Simulation summary

An In atom (bonded to 5 O; to 6 O without the defect; 2.54 Å from the defect) at an O vacancy holding one H (charge -1; as H on metal; the missing O was bonded to 2 In and 1 Ga; nearest metals Zn at 1.7 Å, In at 2.0 Å, In at 2.5 Å, Zn at 3.0 Å and Ga at 3.5 Å) in amorphous InGaZnO4 (cooled at 270 K/ps) was studied in r2SCAN (remark: not checked against measurements; a learned potential made the glass; it may ionize in a larger cell; metals trap two of the electrons, and in HSE06 such forms are almost never as stable as charge +1; without the cell's charged background, about 0.2 eV higher per unit of positive charge; with the core hole its sign may differ), where its initial-state In 1s binding-energy shift (relative to its element's mean in the defect-free film) equals -0.36 eV and its initial-state In 1s binding-energy shift (relative to the same atom without the defect) equals -0.43 eV.